GGA-PBEsol run on FeRuIr6 (Cmmm) (remark: not the ground state) finished: ΔH_mix relative to RuIr3 (I4/mmm) and FeIr3 (I4/mmm) = 4.925 meV per atom, ν (Hill average) = 0.232, polycrystalline P-wave velocity = 5.606 km s⁻¹, polycrystalline transverse sound velocity = 3.311 km s⁻¹, Debye temperature derived from elastic moduli = 457.3 K